Task: estimate the r2SCAN on a learned potential's paths result for calcium vacancy (V(Ca)) diffusion in Ca3Ga2O6 [I4/mmm] (ion charge: 2, path: the easiest).
Answer: Em 0.49 eV